We ran r2SCAN on WTiO$_{4}$ (I$\bar{4}$m2, #119) (biaxially strained by -0.75% in the (001) plane) and found that its lattice parameter along the a axis is 3.872 Å, its unit-cell parameter c is 8.640 Å, its mass per unit volume is 7.581 g/cm³, its average nearest-neighbor distance is 1.938 Å, its min. O–1NN distance is 1.937 Å and its d$_{max}$ from O to its first coordination shell is 2.108 Å.
When HgV2S4 (Fd-3m) is calculated with r2SCAN (remark: doubtful: it includes the strain energy of another functional's geometry), the ΔE$_{f}$ is -0.88 eV per atom.